reaction Ru(CH2CHCH2)2(cod)* + O* → Ru(CH2CHCH2)(cod)* + CH2CHCH2O* on Ru(0001), cod: 1,5-cyclooctadiene by r²SCAN+rVV10//rev-vdW-DF2 (remark: this method puts whole depositions too far uphill) → reaction energy (each species adsorbed separately) -1.64 eV